Simulation summary

PBEsol gives the MgZnSe$_2$ (100) surface (space group Pmn2$_1$, no. 31) (4.1 Å film) a VBM depth below vacuum of 6.11 eV.
BEEF-vdW predicts that the In$_3$AsSSe$_2$ (100) surface (space group Pmn2$_1$, no. 31) (8.2 Å film) has a VBM depth below vacuum of 5.77 eV.
PBEsol gives the BaGaSnH (11-20) surface (space group P3m1, no. 156) (9.0 Å film) a VBM depth below vacuum of 3.80 eV.
HSE06 predicts that a (100) film of Na$_3$CrO$_4$ (about 10 Å thick (on the ordered crystal's own axes)) has a VBM depth below vacuum of 4.39 eV.
r²SCAN+rVV10 predicts that a sheet of PtSSe (space group P-3m1, no. 164) (2 layers) has a VBM depth below vacuum of 6.27 eV.
HSE06+D3 gives a sheet of InSiTe$_3$ (space group P-31m, no. 162) (3 layers) a VBM depth below vacuum of 5.59 eV.
r²SCAN+D3(BJ) gives the ZnBi$_2$F$_8$ (010) surface (space group C2/m, no. 12) (7.3 Å film) a VBM depth below vacuum of 7.80 eV.
HSE06@PBE gives the (100) surface of Zn3SSeTe (space group Imm2) (6.1 Å film) a VBM depth below vacuum of 5.83 eV.
SCAN+rVV10 gives the Sr$_2$CdO$_3$ (10-10) surface (space group P-3m1, no. 164) (6.1 Å film) (remark: doubtful: the cells may differ in a second way, such as a distortion that only some of them made, so their differences needn't come from the stated change) a VBM depth below vacuum of 4.67 eV.
PBEsol+D3(BJ) predicts that the BeCdSSe (11-20) surface (space group P3m1, no. 156) (17.1 Å film) has a VBM depth below vacuum of 5.07 eV.
HSE06 gives the SrAuP (11-20) surface (space group P-6m2, no. 187) (8.5 Å film) a VBM depth below vacuum of 3.62 eV.
PBEsol predicts that the alpha-gallia (11-20) surface (space group R-3c, no. 167) (7.5 Å film) has a VBM depth below vacuum of 7.15 eV.